Calculated properties

| formula | symmetry | method | result |
|---|---|---|---|
| ZnRhF6 | R-3 | DFT-r2SCAN | electron effective mass in the ab plane 18 mₑ; electron mass parallel to the c-axis 8.7 mₑ |
| Ag5KF6 | C2/m | DFT-r2SCAN | effective electron mass at 9° to the [10−1] direction 0.48 mₑ; effective electron mass at 12° to the [101] direction 0.57 mₑ; electron effective mass me* along the b direction 0.61 mₑ |
| Ru2HgKO8 | P-1 | DFT-r2SCAN | effective electron mass at 24° to the [1−11] direction 1.7 mₑ; me* at 17° from c 4.7 mₑ |
| Li4Sr3Si2N6 | C2/m | DFT-r2SCAN | electron effective mass me* along the b direction 0.33 mₑ; effective electron mass at 21° to the [10−1] direction 1.4 mₑ; effective electron mass at 21° to the [101] direction 3.5 mₑ |
| Y2H2IBr3 | P3m1 | r2SCAN+rVV10 | electron effective mass in the ab plane 1.6 mₑ; electron mass parallel to the c-axis 0.81 mₑ |
| Ti6Bi7LaO24 | P1 | DFT-r2SCAN | conduction-band effective mass at 7° to the b direction 0.87 mₑ; electron eff. mass (7° off the (100) normal) 0.95 mₑ |
| Ga2CuO4 | P4_122 | DFT-r2SCAN | electron effective mass in the ab plane 9.4 mₑ |
| In3Te3I | Pnma | r2SCAN+rVV10 | electron effective mass me* along the b direction 0.16 mₑ; me* along a 0.30 mₑ; electron mass parallel to the c-axis 1.0 mₑ |